the isolated neutral Si–Cu diatomic system (lowest-lying state found, measured from the free-atom dissociation limit) was studied in scalar-relativistic ωB97M-V (remark: not checked against measurements), where its interatomic potential at 0.5 Å equals 790.2 eV, its interatomic potential at 0.6 Å equals 458.7 eV, its interatomic potential at 0.7 Å equals 269.5 eV, its interatomic potential at 0.8 Å equals 154.3 eV, its interatomic potential at 0.9 Å equals 90.25 eV and its interatomic potential at 1 Å equals 54.45 eV. Within ωB97M-V/SMD//B3LYP-D4 with no outer waters, MoOCl(OH)3(H2O)⁻ (aq) (spin doublet, distorted octahedral coordination) is found to have a Mo–Cl Wiberg bond index of 0.51, a Wiberg bond index between molybdenum and the oxo oxygen of 1.81, a smallest WBI between Mo and coordinated OH⁻ of 0.65, a max. WBI(Mo–OH) of 0.69 and a Mo–OH₂ bond order (Wiberg) of 0.11. A Zn atom (neighbours O at 1.86 and 1.97 Å; H at 1.57 Å; nearest metal Ga at 2.99 Å; 1.57 Å from the defect) at an O vacancy holding one H (charge -1; as H on metal; the missing O was bonded to 1 In and 2 Zn; nearest metals In at 1.7 Å, Zn at 1.8 Å, Zn at 1.9 Å, Zn at 2.5 Å and Zn at 3.2 Å) in underdense amorphous InGaZnO4 of density 5.24 g/cm³ was studied in r²SCAN (remark: such values missed their lab check; a learned potential made the glass; metals trap two of the electrons, and in HSE06 such forms are almost never as stable as charge +1), where its ⁶⁷Zn quadrupolar coupling constant C_Q equals 51.8 MHz and its asymmetry parameter η of the electric field gradient tensor equals 0.54. An O atom (bonded to 1 In, 1 Ga and 1 Zn at 1.84 to 2.05 Å) in amorphous phase of In-Ga-Zn-O with 1:2:1 cation stoichiometry (melt-quench model no. 2, without defects) was studied in r2SCAN with semicore states (remark: such values missed their lab check; a learned potential made the glass), where its ¹⁷O quadrupolar coupling constant C_Q equals 5.60 MHz. the gas-phase dissociative electron attachment e⁻ + AlH(OSiMe3) → AlH + OSiMe3⁻ was studied in B2GP-PLYP-D3(BJ)//ωB97X-D3(BJ) (remark: not checked against measurements), where its 0 K thermochemical limit for the reaction equals 1.45 eV. single Bi atom on suspended 1H-MoS2 monolayer with three S-column vacancies surrounding a single ring (adsorption configuration, supercell of 75 atoms excluding the adatom) was studied in HSE06+rVV10 on r2SCAN+rVV10 geometries, where its E_HOMO vs. vacuum level on the side with the atom equals -5.92 eV and its LUMO level, with the atom-side vacuum level as zero equals -5.14 eV. the gas-phase ion-pair formation e⁻ + IrCp(CO)(NH3) → IrCp(CO)⁻ + NH3⁺ + e⁻ was studied in B2GP-PLYP-D3(BJ)//ωB97X-D3(BJ) (remark: not checked against measurements), where its 0 K thermochemical limit for the reaction equals 9.96 eV. Within PBEsol ΔSCF on r2SCAN+rVV10 geometries, a Ti atom (bonded to 4 N, and to O of the surface) of intact adsorbed Ti(NMe2)4 on Ru(0001), with a quarter layer of O in hcp hollows (2×2) (coverage 0.99 per nm²) (remark: its lab check passed, but had no case like this; its calibration, in a metal, may not carry over; less sure for a transition metal in a compound) is found to have an EB(Ti 2p3/2) (EF = 0, calibrated to one experimental line) of 455.26 eV. Within r²SCAN, the Si vacancy at the Pd-terminated Pd2Si(10-11) surface (Fe2P structure) (most stable bulk-truncated termination) (remark: this method missed its lab check on pure metals' adatoms; a lower path may exist; a lower form of the defect may exist; the crystal distorts easily, so it may depend on the cell) is found to have a diffusion barrier Em along [010] of 1.43 eV, a ΔEf + ΔEm for diffusive transport along [010], stoichiometric crystal at 300 °C of 1.97 eV, an activation energy for migration across [010] of 1.58 eV and a total activation energy of diffusion (E_form + E_mig), direction perpendicular to [010], stoichiometric crystal at 300 °C of 2.12 eV. the aqueous equilibrium [TiO(OH)4]²⁻ + C6H6O2 ⇌ [TiO(C6H4O2)(OH)2]²⁻ + 2 H2O (ligand, in any protonation state: catecholate) was studied in ωB97M-V/SMD//B3LYP-D4 with no outer waters (remark: not checked against measurements, and ωB97M-V/SMD's mean absolute error on binding constants is 8.1 log units), where its log K at 25 °C equals 12.1 and its ΔrG° at 25 °C equals -69.1 kJ mol⁻¹. A C atom (in C8H23N4Zr; bonded to H and N, and to 3 W of the surface) of reacted Zr(NMe2)4 (split into C8H23N4Zr (on W) and H (on W)) on bare W(110) surface (0.88 nm⁻² coverage) was studied in r2SCAN ΔSCF on r2SCAN+rVV10 geometries (remark: its lab check passed, but had no case like this; other products may be lower), where its EB(C 1s) (EF = 0, calibrated to one experimental line) equals 284.28 eV. Within rev-vdW-DF2, cyclo[CCHCHCHCH]_ad → CHCHCHCHC_ad on the (321) surface of Mo (remark: this method missed its lab check; the barrier may be far too high, as the path may not begin at the reactant's lowest pose) is found to have an energy barrier for the surface reaction from the adsorbed initial state of 1.06 eV. An O atom (bonded to 2 In and 2 Zn; 3.88 Å from the defect) at interstitial H (charge +1; as a hydroxyl; nearest metals Ga at 2.4 Å, Zn at 2.4 Å, Zn at 2.6 Å, Ga at 3.2 Å and Zn at 3.4 Å) in amorphous phase of In-Ga-Zn-O with 1:3:6 cation stoichiometry was studied in r²SCAN (remark: such values missed their lab check; a learned potential made the glass), where its ¹⁷O quadrupolar coupling constant C_Q equals -2.38 MHz and its asymmetry parameter η of the electric field gradient tensor equals 0.14. Be_i in amorphous Ta2N (starting positions at the largest voids, after relaxation, mean over sites) was studied in PBEsol on r2SCAN geometries (remark: the same calculation in r2SCAN missed its lab check; a learned potential made the glass; the glass settled further at some sites; single hops understate the barrier to diffusion), where its min Em (single hop) equals 1.07 eV and its insertion energy at the transition state of the easiest hop, with respect to bulk Be equals 0.75 eV. The N–H complex (N(O)–H(i)) in alpha-quartz silica in P3221, trigonal (lowest formation energy configuration for each q) was studied in r²SCAN (remark: the supercell may bias an open shell's anisotropy; not checked against measurements), where its dΔE_f/dε for (001) in-plane biaxial strain (positive in tension), q = +1, εF = 0 at the VBM equals 2 meV/%, its lowest slope of formation energy vs. tensile strain among defect orientations, uniaxial stress along [100], charge +1, Fermi level at the valence band maximum equals -10 meV/% and its max ∂E_form/∂ε for [100] uniaxial stress, tension positive, maximum taken over orientations, charge state q = +1, εF = VBM equals 12 meV/%. A Zn atom (bonded to 4 O; 3.85 Å from the defect) at interstitial H (charge -1; as H on metal; nearest metals In at 1.8 Å, Ga at 2.4 Å, Zn at 2.6 Å, Zn at 2.7 Å and Ga at 3.3 Å) in amorphous phase of In-Ga-Zn-O with 1:1:4 cation stoichiometry was studied in LAK on r2SCAN geometries (remark: such values missed their lab check; a learned potential made the glass; usually not the lowest form at this charge), where its ⁶⁷Zn quadrupolar coupling constant C_Q equals -20.6 MHz.